{"compound": "InGaZnO₄ (amorphous, low density, 5.24 g/cm³)", "system": "Ga atom (bonded to 4 O; 3.65 Å from the defect) at an O vacancy holding one H (charge -1; as H on metal; the missing O was bonded to 2 Ga and 1 Zn; nearest metals Zn at 1.5 Å, Ga at 1.7 Å, Ga at 2.1 Å, In at 3.3 Å and In at 3.8 Å)", "method": "r2SCAN meta-GGA", "remark": "not checked against measurements; a learned potential made the glass; metals trap two of the electrons, and in HSE06 such forms are almost never as stable as charge +1; without the cell's charged background, about 0.2 eV higher per unit of positive charge; with the core hole its sign may differ", "Ga 1s BE shift (initial state only) vs. mean Ga BE of the defect-free film [eV]": -0.07, "initial-state Ga 1s core-level binding energy shift relative to the same atom in the defect-free structure [eV]": -0.33}